Calculations on a cobalt atom occupying an aluminum lattice site (Co_{Al}) in chalcopyrite AlLiTe2 (on 1 of 10 sublattice sites) with r²SCAN yield a lattice constant a of 6.371 Å, a lattice constant c of 11.85 Å, a mean distance from the doped site to its 4 nearest neighbours of 2.552 Å and a change in volume per atom of -0.386 %.